First-principles data

r²SCAN run on TiW (Pm-3m, no. 221), neutral W vacancy, 32-atom supercell finished: mean outward shift of the defect site's first shell of neighbours = -0.042 Å, largest shift of a host atom = 0.138 Å
GGA-PBEsol run on In2GaTe2Se (P3m1, no. 156), neutral Te-on-Ga antisite, 24-atom supercell finished: mean outward shift of the defect site's first shell of neighbours = 0.103 Å, largest shift of a host atom = 0.150 Å
r²SCAN run on WTi7N8 (P-3m1, no. 164), neutral Ti vacancy (site 1 of 3), 32-atom supercell finished: mean outward shift of the defect site's first shell of neighbours = 0.081 Å, largest shift of a host atom = 0.240 Å
GGA-PBE run on W3Ge2Si4 (Fmm2), neutral W vacancy (next to 4 Ge and 6 Si), 27-atom cell finished: mean outward shift of the defect site's first shell of neighbours = -0.025 Å, largest shift of a host atom = 0.155 Å
GGA-PBEsol run on ScHfSi (P63/mmc, no. 194), neutral Sc vacancy, 36-atom supercell finished: mean outward shift of the defect site's first shell of neighbours = -0.165 Å, largest shift of a host atom = 0.316 Å
GGA-PBEsol run on Ta6SnGe (Pm-3, no. 200), neutral Ta vacancy, 32-atom supercell finished: mean outward shift of the defect site's first shell of neighbours = 0.010 Å, largest shift of a host atom = 0.218 Å
GGA-PBE run on AlCu (P-1, no. 2), neutral Al vacancy (next to 3 Al and 8 Cu), 30-atom supercell finished: mean outward shift of the defect site's first shell of neighbours = -0.035 Å, largest shift of a host atom = 0.209 Å
r²SCAN run on MgSiAs2O8 (Amm2, no. 38), neutral As vacancy (site 1 of 2), 24-atom supercell finished: mean outward shift of the defect site's first shell of neighbours = -0.125 Å, largest shift of a host atom = 0.701 Å